Simulation summary

DFT (r2SCAN) run on Li2MgBr4 (Cmmm) finished: electron effective mass along the c axis = 0.31 m0, electron effective mass along b = 0.35 m0, electron effective mass along a = 0.36 m0
r2SCAN+U run on Cs2Co(SO4)2·6H2O (No. 14) finished: G = 9.6 GPa, Young's modulus of elasticity = 25.7 GPa, Poisson's ratio = 0.34, density ρ = 2.87 g/cm³, bulk modulus under hydrostatic loading = 27.1 GPa, universal anisotropy index (5G_V/GR + KV/KR − 6) = 0.91
DFT (r2SCAN) run on RhPtSb2 (No. 164) finished: computed energy band gap = 0.00 eV
r2SCAN+rVV10 run on C24H19NO5S (No. 1) finished: C11 = 20.1 GPa, C12 = 9.9 GPa, C13 = 10.2 GPa, C22 = 16.5 GPa, C23 = 8.9 GPa, C33 = 25.2 GPa
r2SCAN+SOC run on AgAlSiTe4 (I-4) finished: valence-band ΔSO = 0.71 eV, spin-splitting energy ΔE (VB) = 0.00 meV, linear spin-splitting coefficient for holes = 0.06 eV Å, conduction-electron spin splitting = 0.00 meV, spin-splitting coefficient αCB = 0.06 eV Å
r2SCAN+rVV10 run on C7H10N6O8 (No. 15) finished: average Bader volume of C = 4.5 Å^3, average Bader volume of H = 2.1 Å^3, average Bader volume of O = 15.8 Å^3, average Bader volume of N = 15.0 Å^3
DFT (r2SCAN) run on RbKGa2H8 (No. 148) finished: computed energy band gap = 5.39 eV
DFT (r2SCAN) run on CrFe6Ge (P4/mmm) finished: plasma frequency = 4.15 eV, root-mean-square Fermi velocity = 2.93 ×10⁵ m/s, ρ0λ product = 10.7 ×10⁻¹⁶ Ω m², smallest intraband plasma frequency = 3.32 eV, largest principal value of ωp = 4.50 eV, resistivity–mean free path product along the best axis = 9.54 ×10⁻¹⁶ Ω m²
DFT (r2SCAN) run on UPdSb (P63/mmc) finished: U-projected spin moment magnitude from a calculation with spin-orbit coupling = 2.59 μ_B, net μ_spin (SOC) = 2.91 μB per formula unit
DFT (r2SCAN) run on ScCuB (No. 63) finished: density of states at the Fermi energy = 0.31 per eV per atom
r2SCAN+rVV10 run on Nb2IrTe6 (No. 12) finished: free-carrier plasma energy without interband screening = 2.76 eV, lowest principal unscreened plasma frequency = 1.55 eV, lowest volume plasmon energy Ep = 18.59 eV, solar absorptivity of the opaque material = 55 %, visible transmittance T_vis at a film thickness of 10 nm = 42 %, width of the energy range where the principal components of Re ε differ in sign = 0.00 eV
r2SCAN+rVV10 run on In2SnSbTe4 (No. 10) (remark: metallic, and in good metals electrons carry most of the heat) finished: B/G ratio = 2.07, vl = 3.36 km/s, transverse acoustic velocity = 1.82 km/s, Debye sound velocity vD = 2.03 km/s, θ_Debye = 193 K, minimum lattice contribution to the thermal conductivity = 0.40 W m-1 K-1